Simulation summary

crystal & case & method & remark & result \\
\hline
polar orthorhombic (Pca21) ZrO2 with Al on 12.5% of the cation sites and compensating vacancies on 3.12% of the O sites, with the dopants filling adjacent cation planes in turn, normal to the polar phase's c axis & stress-free, Zr28Al4O62 cell, lowest unconstrained path found for polarization reversal in 32 formula units & r2SCAN+rVV10 & not checked against measurements; the polar phase is strongly distorted & switching barrier 62.9 meV per formula unit \\
the first transition state in the aqueous oxidation of the Si-H bond of Si(SiH3)3-H (a cluster model of silicon) by H2O2 & 4 further explicit waters, etchant at 1 mol/L, multistep oxidation; at this point: Si-O forms and H transfer & ωB97M-V/SMD//B3LYP-D4 & - & Si-H Wiberg bond order (bond to the leaving group) 0.88; intrinsic atomic orbital charge on the central Si 0.29 e; intrinsic atomic orbital charge on the leaving H -0.15 e; Si-O Wiberg bond order (forming bond) 0.29 \\
gaseous Rh(thd) & name: (2,2,6,6-tetramethyl-3,5-heptanedionato)rhodium & binary-encounter-Bethe (BEB) theory on G0W0 levels//ωB97X-D3(BJ) & not checked against measurements; a ground state's spin is unsure; spin-contaminated & total electron-impact ionization cross section at 50 eV 39.9 Å²; total electron-impact ionization cross section at 70 eV 42.2 Å²; total electron-impact ionization cross section at 100 eV 41.1 Å²; total electron-impact ionization cross section at 200 eV 32.9 Å²; total electron-impact ionization cross section at 500 eV 19.4 Å²; total electron-impact ionization cross section at 1000 eV 11.8 Å² \\
bare β-Ga2O3(010) & ordered monolayer of C6H6O (R-OH → RO* + H*, R = phenyl, H* on a surface anion) & r2SCAN+rVV10 on rev-vdW-DF2 geometries & not checked against measurements; the uncoated surface has a lower, rebuilt form; a small difference, which magnifies errors; at one density or more, includes a rearrangement of the surface & reaction energy per added molecule (on going from 1.46 to 2.91 per nm², negative if favourable) -2.3 eV \\
an N vacancy near the interface of pseudomorphic Al0.5Ga0.5N on GaN(0001) & 3.6 Å into the GaN from interface 2, the N face, (000-1), of GaN against Al0.5Ga0.5N, at a site bonded to 4 Ga & HSE06 hybrid DFT & one site in one model; this method missed its lab check & transition level above valence band of Al0.5Ga0.5N (+1/0) 3.38 eV; transition level below conduction band of Al0.5Ga0.5N (+1/0) 0.77 eV; transition level above valence band of GaN (0/-1) 3.17 eV; transition level below conduction band of GaN (0/-1) 0.04 eV; transition level above valence band of Al0.5Ga0.5N (0/-1) 3.45 eV; transition level below conduction band of Al0.5Ga0.5N (0/-1) 0.70 eV \\
diamond-cubic germanium & S-Ga pair (S$_\text{Ge}$–Ga$_\text{Ge}$), M$_{tot}$ = 0 μ_B at q = +1, M$_{tot}$ = 1 μ_B at q = 0 & HISS & from an extrapolated curve; such barriers missed their lab check, and real ones can be far lower & classical capture barrier from the configuration-coordinate curves (electron capture at charge +1) 0.30 eV \\
hydroxylated wurtzite ZnO(10-10) with 3.0 terminal OH, 3.0 bridging OH and 3.0 H$_2$O per nm² & C atom (in C2H3O2; bonded to 3 H and C) of reacted acetic acid (split into C2H3O2 (on Zn) and H (on O)), surface coverage 0.75 nm⁻² & PBEsol ΔSCF on r2SCAN+rVV10 geometries & not checked against measurements; other products may be lower & core-level C 1s binding-energy shift (relative to C bonded to 3 H and C in gaseous AcOH) -1.49 eV \\
NH$_4$⁺-assisted Si–N cleavage by aqueous HF$_2$⁻ in the Si(CH$_3$)$_2$(NH$_2$)-NHSiH$_3$ model of SiCN & extra explicit H2O: 3, etchant: 1 mol/L, preassociated, mechanism: associative & PBE0-D3(BJ)/SMD//B3LYP-D4 & this method missed its lab check; in ωB97M-V/SMD it lies below a neighboring minimum, so is no barrier from that side & Gibbs energy of the second transition state relative to the separated reactants (H transfer, 25 °C) 5.7 kJ/mol \\